orthorhombic Be₂Os(CN)₆ (Immm, No. 71); PBEsol; net magnetization 0.0 μB/atom
tetragonal Au₂(SO₄)₃ (P4̄2c, No. 112); r²SCAN+rVV10; net magnetization 0.0 μB/atom
rhombohedral Mg₃Pt₂Be₃ (R3̄m, No. 166); r2SCAN; net magnetization 0.0 μB/atom
tetragonal Ti₅MoAu₂ (P4̄m2, No. 115); r²SCAN+rVV10; net magnetization 0.0 μB/atom
Sr3Cu2Be2As4 (P-3m1); r2SCAN; net magnetization 0.0 μB/atom
Cu3Ge4As7 (R3); r2SCAN; net magnetization 0.0 μB/atom
orthorhombic MgPd₂Sn₂ (Pmmn, No. 59); r2SCAN; net magnetization 0.0 μB/atom
rhombohedral KAsF₆; r2SCAN; net magnetization 0.0 μB/atom
orthorhombic Cs₂LuF₅ (Imm2, No. 44); r2SCAN; net magnetization 0.0 μB/atom
orthorhombic Th₃SiC (Cmcm, No. 63); r2SCAN; net magnetization 0.0 μB/atom
tetragonal TcO₃ (P4/nmm, No. 129); r2SCAN; net magnetization 0.0 μB/atom
PbBiO2F (P2221); PBEsol; net magnetization 0.0 μB/atom
β′-MoO₃; r²SCAN+rVV10; net magnetization 0.0 μB/atom
cubic BeGa₂O₄ (Fd3̄m, No. 227); r2SCAN; net magnetization 0.0 μB/atom
tetragonal LiTmSn₂ (P4/mmm, No. 123); r2SCAN (remark: 4f moments left out); net magnetization 0.0 μB/atom
rhombohedral CuSi₄P₃ (R3m, No. 160); r2SCAN; net magnetization 0.0 μB/atom